Formula, Space group, System, Functional, Remark, Result
clean (111) surface of platinum, -, "C atom (in C6H18N3Si; bonded to 3 H and N; C-N 1.45 Å) of reacted SiH(NMe2)3 (split into C6H18N3Si (on Pt) and H (on Pt)), 0.94 nm⁻² coverage", r2SCAN on r2SCAN+rVV10 geometries, other products may be lower; the hole is probably overscreened in this small cell, "C Bader charge (core-hole state, incl. hole charge) -0.76 e; extra electrons in the adsorbate's Bader volumes with the core hole relative to the ground state (overestimate of charge transfer) 0.48"
"Si0.5Ge0.5(100)-(2×1), with one H on each dimer atom", -, "C atom (in C2H5Zn; bonded to 2 H, C and Zn) of the adsorbed product of the step Si-H* + ZnEt2 → Si-ZnEt* + C2H6, coverage 0.82 per nm²", r2SCAN on r2SCAN+rVV10 geometries, one random arrangement of the alloy; the product may have lower forms, "ground-state q_Bader(C) -0.29 e; C Bader charge (core-hole state, incl. hole charge) -1.15 e; extra electrons in the adsorbate's Bader volumes with the core hole relative to the ground state (overestimate of charge transfer) 0.44"
α-cristobalite SiO2(101) with 4.9 single silanols per nm², -, "C atom (bonded to H, 2 C and Y; one of 12 alike) of intact adsorbed Y(EtCp)3, coverage 0.61 per nm²", r2SCAN on r2SCAN+rVV10 geometries, -, "ground-state q_Bader(C) -0.16 e; C Bader charge (core-hole state, incl. hole charge) -1.29 e; extra electrons in the adsorbate's Bader volumes with the core hole relative to the ground state (overestimate of charge transfer) 0.06; range of initial-state C 1s core-level shifts among like atoms (max − min) 0.22 eV"
amorphous HfO2 with 6.7 F per nm², -, "C atom (bonded to H and 3 F) of intact adsorbed CHF3, coverage 0.84 per nm²", r2SCAN on r2SCAN+rVV10 geometries, "one small patch, and a learned potential made the glass; the surface is metastable, as it has a lower form; less sure, as electrons probably drifted into a level that the hole pulls down", "C Bader charge (core-hole state, incl. hole charge) 0.88 e; extra electrons in the adsorbate's Bader volumes with the core hole relative to the ground state (overestimate of charge transfer) 0.12"
clean (110) surface of molybdenum, -, "C atom (in C2H6FSi; bonded to 3 H and Si, and to Mo of the surface) of reacted SiMe3F (split into C2H6FSi (on Mo) and CH3 (on Mo)), 0.89 nm⁻² coverage", r2SCAN on r2SCAN+rVV10 geometries, other products may be lower, "ground-state q_Bader(C) -0.78 e; C Bader charge (core-hole state, incl. hole charge) -1.41 e; extra electrons in the adsorbate's Bader volumes with the core hole relative to the ground state (overestimate of charge transfer) 0.60"
pristine (0001) facet of β-phase Si3N4, -, "C atom (bonded to O and Co, and to N of the surface; one of 2 alike) of intact adsorbed dicobalt hexacarbonyl tert-butylacetylene, 0.67 nm⁻² coverage", r2SCAN on r2SCAN+rVV10 geometries, "the surface is metastable, as it has a lower form; partly dissociated, with a bond stretched by over 18%; at best metastable, as a reacted form is lower; a bond of the surface opens", ground-state q_Bader(C) 1.28 e; range of initial-state C 1s core-level shifts among like atoms (max − min) 0.34 eV
an extra C atom in amorphous Ta50N32O18, -, "in one cell, at the highest saddle of the easiest endless path, with nearby atoms N 1.46, Ta 2.15, Ta 2.17, Ta 2.26, Ta 2.27, Ta 2.60 Å away", DFT-r2SCAN, a learned potential made the glass, Bader atomic charge q(C) -0.94 e; est. partial vol. of C 8.7 Å^3; largest single-atom displacement in the host matrix (species: N) 1.57 Å
bare Ru(0001), -, "C atom (bonded to H and 2 C, and to Ru of the surface; one of 4 alike) of intact adsorbed HfCp2Cl2, coverage 0.99 per nm²", r2SCAN on r2SCAN+rVV10 geometries, "partly dissociated, with a bond stretched by over 18%", "ground-state q_Bader(C) -0.12 e; C Bader charge (core-hole state, incl. hole charge) -1.22 e; extra electrons in the adsorbate's Bader volumes with the core hole relative to the ground state (overestimate of charge transfer) 0.88; range of initial-state C 1s core-level shifts among like atoms (max − min) 0.58 eV"
TaN, P-6m2, "cleavage along a (10-10) plane decorated with C interstitials, WC-type structure, 2.95 C per nm² or 1 per 4 primitive cells of the plane, neutral cell, cut between atomic planes 1.70 Å apart, with N outermost on one side and Ta on the other, with C in the crystal before cleaving", DFT-r2SCAN, r2SCAN probably overstates the clean faces' magnetism, q_Bader(C) -0.33 e; d_min(C-N) 1.303 Å; expansion perpendicular to the sheet 0.24 Å
clean GaN(10-10), -, "C atom (bonded to 3 H and C; one of 2 alike) of intact adsorbed iPrOH, 1.01 nm⁻² coverage", r2SCAN on r2SCAN+rVV10 geometries, "at best metastable, as a reacted form is lower", "ground-state q_Bader(C) -0.02 e; C Bader charge (core-hole state, incl. hole charge) -1.12 e; extra electrons in the adsorbate's Bader volumes with the core hole relative to the ground state (overestimate of charge transfer) 0.12; range of initial-state C 1s core-level shifts among like atoms (max − min) 0.13 eV"
amorphous Ta2O5 with 4.7 OH per nm², -, "C atom (bonded to 2 O and C) of intact adsorbed acetic acid, coverage 0.79 per nm²", r2SCAN on r2SCAN+rVV10 geometries, "one small patch, and a learned potential made the glass; the surface is metastable, as it has a lower form; at best metastable, as a reacted form is lower", ground-state q_Bader(C) 1.61 e
clean MgO(100), -, "C atom (in C5HF6O2; bonded to O and 2 C; one of 2 alike) of reacted hexafluoroacetylacetone (enol) (split into C5HF6O2 (on Mg) and H (on O)), 0.71 nm⁻² coverage", r2SCAN on r2SCAN+rVV10 geometries, "other products may be lower; less sure, as electrons probably drifted into a level that the hole pulls down", "C Bader charge (core-hole state, incl. hole charge) -0.21 e; extra electrons in the adsorbate's Bader volumes with the core hole relative to the ground state (overestimate of charge transfer) 0.32"
clean (110) surface of tungsten, -, "C atom (in C2H5; bonded to 2 H and C, and to 3 W of the surface; one of 2 alike) of the adsorbed product of the step ZnEt* → Zn* + Et* (earlier: ZnEt2 dissociates at its bond to Et), 0.88 nm⁻² coverage", r2SCAN on r2SCAN+rVV10 geometries, the product may have lower forms, "ground-state q_Bader(C) -0.54 e; C Bader charge (core-hole state, incl. hole charge) -1.23 e; extra electrons in the adsorbate's Bader volumes with the core hole relative to the ground state (overestimate of charge transfer) 0.67; range of initial-state C 1s core-level shifts among like atoms (max − min) 0.17 eV"
clean (111) surface of copper, -, "C atom (bonded to 3 H and C; one of 6 alike) of intact adsorbed 2,2,6,6-tetramethyl-3,5-heptanedione (enol), 0.67 nm⁻² coverage", r2SCAN on r2SCAN+rVV10 geometries, -, "ground-state q_Bader(C) -0.07 e; C Bader charge (core-hole state, incl. hole charge) -1.11 e; extra electrons in the adsorbate's Bader volumes with the core hole relative to the ground state (overestimate of charge transfer) 0.34; range of initial-state C 1s core-level shifts among like atoms (max − min) 0.42 eV"
"Si(100)-(2×1):H,OH with one of each on every dimer and all OH along the same edge of the row", -, "C atom (in C3HCoNO4; bonded to O and Co; one of 3 alike) of reacted Co(CO)3(NO) (turned into C3HCoNO4 (with H from the slab, on Si)), 0.85 nm⁻² coverage", r2SCAN on r2SCAN+rVV10 geometries, "the surface is metastable, as it has a lower form; other products may be lower; less sure, as electrons probably drifted into a level that the hole pulls down", "C Bader charge (core-hole state, incl. hole charge) 0.48 e; extra electrons in the adsorbate's Bader volumes with the core hole relative to the ground state (overestimate of charge transfer) 0.40"
pristine surface of amorphous Al2O3, -, "C atom (in C5H7O2; bonded to 3 H and C; one of 2 alike) of reacted acetylacetone (enol) (split into C5H7O2 (on Al) and H (on O)), 0.90 nm⁻² coverage", r2SCAN on r2SCAN+rVV10 geometries, "one small patch, and a learned potential made the glass; other products may be lower", "ground-state q_Bader(C) 0.00 e; C Bader charge (core-hole state, incl. hole charge) -1.15 e; extra electrons in the adsorbate's Bader volumes with the core hole relative to the ground state (overestimate of charge transfer) 0.07; range of initial-state C 1s core-level shifts among like atoms (max − min) 0.08 eV"
pristine NiSi(010) in the Pnma setting with b as the smallest lattice parameter, -, "C atom (bonded to 3 C and Ru) of intact adsorbed Ru(EtCp)2, 0.44 nm⁻² coverage", r2SCAN on r2SCAN+rVV10 geometries, "the thin slab distorts; the surface is metastable, as it has a lower form; partly dissociated, with a bond stretched by over 18%", "ground-state q_Bader(C) -0.09 e; C Bader charge (core-hole state, incl. hole charge) -1.19 e; extra electrons in the adsorbate's Bader volumes with the core hole relative to the ground state (overestimate of charge transfer) 0.77"
"CoSi2(111) (bare, Si-Co-Si termination)", -, "C atom (bonded to H, 2 C and Zr) of intact adsorbed ZrCp(NMe2)3, 0.91 nm⁻² coverage", r2SCAN on r2SCAN+rVV10 geometries, "partly dissociated, with a bond stretched by over 18%; a charge-transfer final state, so the main line may lie higher", "C Bader charge (core-hole state, incl. hole charge) -1.28 e; extra electrons in the adsorbate's Bader volumes with the core hole relative to the ground state (overestimate of charge transfer) 0.67"
clean (111) surface of iridium, -, "C atom (bonded to N and 3 C) of intact adsorbed tBuNH2, 0.98 nm⁻² coverage", r2SCAN on r2SCAN+rVV10 geometries, -, "ground-state q_Bader(C) 0.34 e; C Bader charge (core-hole state, incl. hole charge) -0.73 e; extra electrons in the adsorbate's Bader volumes with the core hole relative to the ground state (overestimate of charge transfer) 0.39"
clean (111) surface of palladium, -, "C atom (in C2H5Ga; bonded to 3 H and C) of reacted GaEt3 (split into C2H5Ga (on Pd) and 2 × C2H5 (on Pd)), 0.95 nm⁻² coverage", r2SCAN on r2SCAN+rVV10 geometries, "other products may be lower; a charge-transfer final state, so the main line may lie higher", "C Bader charge (core-hole state, incl. hole charge) -1.11 e; extra electrons in the adsorbate's Bader volumes with the core hole relative to the ground state (overestimate of charge transfer) 0.66"
"TiN(111), with a full layer of NH in the places of the next N", -, "C atom (in C4H13N2Si; bonded to 3 H and N; one of 4 alike) of the adsorbed product of the step N-H* + SiH(NMe2)3 → N-SiH(NMe2)2* + HNMe2, coverage 1.08 per nm²", r2SCAN on r2SCAN+rVV10 geometries, an idealized termination; the product may have lower forms; the hole is probably overscreened in this small cell, "C Bader charge (core-hole state, incl. hole charge) -0.81 e; extra electrons in the adsorbate's Bader volumes with the core hole relative to the ground state (overestimate of charge transfer) 0.54"
"(111) facet of Y2O3 in the bixbyite structure, hydroxylated to 3.1 bridging OH per nm²", -, "C atom (in C2H6In; bonded to 3 H and In; C-In 2.18 Å) of the adsorbed product of the step O-H* + InMe3 → O-InMe2* + CH4, 0.52 nm⁻² coverage", r2SCAN on r2SCAN+rVV10 geometries, the product may have lower forms, "ground-state q_Bader(C) -0.43 e; C Bader charge (core-hole state, incl. hole charge) -1.19 e; extra electrons in the adsorbate's Bader volumes with the core hole relative to the ground state (overestimate of charge transfer) 0.18"
amorphous InGaZnO4 with 6.9 OH groups/nm², -, "C atom (in a molecule with no bond to the surface; bonded to O and W; one of 6 alike) of intact adsorbed W(CO)6, 0.86 nm⁻² coverage", r2SCAN on r2SCAN+rVV10 geometries, "one small patch, and a learned potential made the glass; the surface is metastable, as it has a lower form", "ground-state q_Bader(C) 0.92 e; C Bader charge (core-hole state, incl. hole charge) 0.39 e; extra electrons in the adsorbate's Bader volumes with the core hole relative to the ground state (overestimate of charge transfer) 0.05; range of initial-state C 1s core-level shifts among like atoms (max − min) 0.13 eV"